- CsKIn2Pb2 [P4mm]: LDA (VWN) (remark: doubtful: the k-mesh, or the interpolation on it, may be too coarse) density of states within about 0.2 eV of the Fermi level 0.240 states/eV per atom
- Ba₂CdSeO₆ [No. 225]: QSGW calculated band gap 2.6 eV
- LaCeCu₂Si₂ [No. 164]: r2SCAN net moment 0.2 μB per atom
- SrMnCl₄ [No. 10], UUD spin structure: HSE06 calculated band gap 5.0 eV
- C₈H₆As₂O₂Te₄ [No. 2], at p = 1.5 GPa: BEEF-vdW (remark: doubtful: the cell isn't fully relaxed) calculated band gap 0.0 eV
- CuInSTe [No. 160]: HSE06 (remark: without LO-TO splitting) top optical phonon 239 cm⁻¹
- FeCo₂S₄ [No. 12]: HSE06 (remark: doubtful: the cell isn't fully relaxed) calculated band gap 1.1 eV
- MnCuZn₆ [No. 123]: OFR2 net moment 0.4 μB per atom